DFT results

[LAK + Boltzmann transport with a constant mean free path] LaPt in Cmcm, #63, r2SCAN structure, axes a < c < b (remark: the same calculation in r2SCAN missed its lab check): 295 K ordinary Hall coeff. (low field, B along a, − for electrons, + for holes) = -1.94 ×10⁻¹⁰ m³/C, normal Hall coefficient at 295 K (low field along b, negative for n-type conduction) = -0.540 ×10⁻¹⁰ m³/C, ordinary Hall coefficient R_0 in the low-field limit (T = 295 K, H ∥ c, negative for electrons) = -0.665 ×10⁻¹⁰ m³/C, orientation-averaged normal Hall coefficient at 295 K (low field, negative for n-type conduction) = -1.05 ×10⁻¹⁰ m³/C
[r2SCAN+rVV10] adsorbed titanium cluster of 3 atoms on clean GaN(10-10) (remark: this method missed its lab check; reactions weren't searched for, so a lower one may exist): energy difference E(surface bonds broken) − E(lowest intact form) = -0.80 eV
[optB88-vdW//r2SCAN+rVV10] 4H-SiC(0001), with one OH on each top Si atom, MoCl5 adsorbed, 0.98 nm² cell (remark: not checked against measurements; on the hexagonally stacked one of this polytype's two terraces): energy of molecular adsorption, with negative values meaning bound = -0.60 eV
[HSE06 ΔSCF on r2SCAN+rVV10 geometries] β-Si3N4(0001) with 6.0 NH2 and 6.0 NH per nm², C atom (in C10H24MoN3; bonded to 3 H and C; one of 6 alike) of the adsorbed product of the step N-H* + Mo(NtBu)2(NMe2)2 → N-Mo(NtBu)2(NMe2)* + HNMe2, coverage 0.67 per nm² (remark: not checked against measurements; the product may have lower forms): core-level C 1s binding-energy shift (relative to C bonded to 3 H and C in gaseous Mo(NtBu)2(NMe2)2) = -0.73 eV
[PBEsol (partly with r2SCAN force constants) + T-matrix and Boltzmann transport] indium gallium zinc oxide in R3m, #160, Ga-site Ca, ordered model, charge -1, no free-carrier scattering, 1e20 defects/cm³, averaged over directions (remark: the same calculation in r2SCAN missed its lab check on dopants that give free carriers; the real, disordered material conducts heat much less well): lattice thermal conductivity at 300 K with defect scattering from the mass difference only = 22.9 W m⁻¹ K⁻¹
[DLPNO-CCSD(T)/CBS//B3LYP-D4 plus ωB97M-V/SMD solvation] aqueous etch step in which water breaks the Si-H bond of SiGe (modeled as the cluster SiH(GeH3)F-H), 3 further explicit waters, in pure water, associative path (remark: this method missed its lab check): ΔG‡ at 25 °C (maximum rise in G from the reactants or any prior minimum) = 86.8 kJ/mol, common logarithm of the transition-state theory (TST) rate per bond per second in pure water at 25 °C = -2.4
[PBE0-D3(BJ)] gas-phase reaction Mo(OtBu)6 + NH3 → Mo(NH2)(OtBu)5 + tBuOH (remark: not checked against measurements; the barrier from the reactants' complex may be much higher): ΔH^‡ at 298 K for one step, referenced to isolated reactants = 188.0 kJ/mol, entropy of activation at 298 K and 1 bar (elementary step, from separated reactants) = -197 J/(mol K)
[ωB97M-V//ωB97X-D3(BJ)] gaseous GeCl(NH2)2, name: diamidochlorogermanium: germanium 4p content of the orbital containing the added electron in the relaxed negative ion = 36 %, germanium 4s content of the orbital containing the added electron in the relaxed negative ion = 27 %, chlorine 3p content of the orbital containing the added electron in the relaxed negative ion = 15 %, nitrogen 2p content of the orbital containing the added electron in the relaxed negative ion = 13 %, hydrogen 1s content of the orbital containing the added electron in the relaxed negative ion = 5 %, r_rms (added-electron orbital, anion at its optimized geometry) = 1.9 Å
[r2SCAN-D4//ωB97X-D3(BJ)] gas-phase DEA reaction HfHCl2 + e⁻ → HfHCl + Cl⁻ (remark: not checked against measurements): thermochemical threshold E_th(0 K) = 1.97 eV
[r2SCAN+rVV10] protonic defect bonded to O at the (100) 180° domain wall of ferroelectric orthorhombic ZrO2 (space group Pca2₁), with the tetragonal pattern kept and the polar layers in register, charge +1, defect at (0.25, 0.75, 0.25) of the non-polar parent's cell, 3-fold O site, one defect per 51 Å² of wall (remark: not checked against measurements; uncorrected for its images' field, which can attract the wall): abs(ΔE) between the two domains = 0.006 eV
[rev-vdW-DF2//r2SCAN+rVV10] SiH4/Ge(110):H, with each top-layer Ge bonded to a single H, coverage 0.74 per nm², intact (remark: not checked against measurements): adsorbate binding energy E_b (more negative = stronger binding) = -0.15 eV
[detailed balance with unit sticking on r2SCAN+rVV10//rev-vdW-DF2] Ir(CH2CHCHCH2)Cp adsorbed on Ir(111) (remark: the same calculation in rev-vdW-DF2 missed its lab check on binding energies): log10 k_des(200 °C) in s⁻¹ = 3.9, log10 k_des(300 °C) in s⁻¹ = 6.4, log10 k_des(400 °C) in s⁻¹ = 8.0
[LC-ωPBE-D3(BJ)/SMD//B3LYP-D4] aqueous cleavage of the Si-O bond of SiH2(OSiH3)-OSiH3 (a cluster model of hydrogen silsesquioxane) by water (helped by H3PO4), 3 further explicit waters, etchant at 1 mol/L, associative path (remark: this method missed its lab check; the change with temperature is unreliable): log10(k_Eyring/s⁻¹) per bond at 80 °C with 1 mol/L etchant = 0.5, log10(k_Eyring/s⁻¹) per bond at 160 °C with 1 mol/L etchant = 0.7
[PBEsol] Pt ad-cluster of 2 atoms on Si(111) with full H termination, one H to each top Si atom, lowest form found, including any reaction with the surface (remark: the same calculation in r2SCAN+rVV10 missed its lab check; it reacts with the surface, and a lower structure may well be missing): energy per atom to break the cluster up completely into isolated adatoms on the surface = 0.29 eV, E/atom above the bulk metal = 0.87 eV
[PBEsol] Σ75 (7-51)[11-2] symmetric tilt grain boundary in fluorite NiSi2 (remark: not checked against measurements; a lower structure may exist; the cut leaves faces that lie above the crystal's plain ones; may depend on the cell's size): work of separation of the interface = 2.02 J/m²
[r2SCAN on r2SCAN+rVV10 geometries] bare CoSi2(111) slab whose topmost trilayer is Si–Co–Si, surface Si atom (bonded to H, 3 Co and 2 Si; level with the adsorbate-free surface's top heavy atom) beside reacted SiH4 (split into SiH3 (on Co) and H (on Co and Si)), coverage 0.91 per nm² (remark: other products may be lower): Bader atomic charge q(Si) in the electronic ground state = 0.88 e, Q_Bader of Si (final state, incl. core-hole charge) = -0.19 e